DFT (PBEsol) predicts that a free-standing 2D crystal of Zr4SnSe10 has an ionization energy of 5.7 eV.
PET-OMat-S+D3(BJ) (machine-learned potential) gives Rb2NiBi2 [Cmcm] an elastic Debye temperature of 126.1 K.
MS0 gives a C_i⁰ center in La9In3N2 [P-3m1] (supercell size: 28 atoms, reference: pure elements) (remark: doubtful: it includes the strain energy of another functional's geometry) a defect formation energy of -1.1 eV.
r2SCAN meta-GGA gives a film, in (110) orientation, of Cs2TcBr6 (film thickness ~11 Å, plane indexed on the ordered lattice, Cl replacing the outermost Br atoms) a density of states within about 0.2 eV of the Fermi level of 1.534 states/eV per atom.
DFT-LDA predicts that a Cu_Mg center in CaMgTi2O6 [R3] (1 in every 4 substituted) (remark: doubtful: it includes the strain energy of another functional's geometry) has a substitution energy of 4.9 eV.
DFT (PBEsol) predicts that Mn3Co5 [Pmm2] (remark: doubtful) has a density of 9.381 g/cm³, a mean distance to the nearest neighbour of 2.404 Å, a lattice constant a of 2.443 Å, a lattice constant b of 3.905 Å, a lattice constant c of 8.526 Å and a mean distance from Co to its 12 nearest neighbours of 2.433 Å.
r2SCAN meta-GGA gives a V_Ti⁰ center in Zr2TiSn [P4/mmm] (32-atom supercell) a density of states within about 0.4 eV of the Fermi level of 1.172 states/eV per atom.
HSE06 hybrid DFT predicts that CaYPTe [R3m] has a lattice constant a of 4.207 Å, a lattice constant c of 21.34 Å, a density of 4.380 g/cm³, a mean distance to the nearest neighbour of 2.924 Å and a mean distance from Te to its 6 nearest neighbours of 3.158 Å.
r2SCAN+SOC gives a Cu_Ta center in rock-salt tantalum(IV) carbide [Fm-3m] (1 in every 16 substituted) (remark: doubtful) a substitution energy of 4.4 eV.
r2SCAN meta-GGA predicts that the (110) surface of HfZrAuAg [P4mm] (9.8 Å thick layer) has a mean distance to the nearest neighbour of 2.809 Å, a distance between the film's outermost nuclei of 7.532 Å and a shortest distance between two atoms of 2.715 Å.
r2SCAN+SOC gives the (010) surface of HgIn2PbCl4 [C2/m] (6.5 Å thick layer) (remark: doubtful: it includes the strain energy of another functional's geometry) a surface energy of 0.2 J/m2.
PBEsol+DMFT predicts that BaFe4Sb12 [Im-3] has a largest lasting moment of a d shell in the paramagnet of 0.619 μB and a largest instantaneous moment of a d shell of 1.741 μB.
r2SCAN meta-GGA predicts that Ru5Pt3 [C2/m] has a volume of 14 Å³/atom.
DFT-LDA gives BaSrBi2O5 [Pnma] (remark: doubtful: it includes the strain energy of another functional's geometry) an energy of mixing from Sr2Bi2O5 and Ba2Bi2O5 in the Pnma structure of 7.924 meV/atom.
r2SCAN meta-GGA gives RbKNa2Se2 [P4mm] a mean electron mass of 0.27 m_e.
DFT (PBEsol) predicts that the (110) surface of PtAg2Cu3 [Pmmm] (6.6 Å film) has a density of states within about 0.2 eV of the Fermi level of 0.343 states/eV per atom.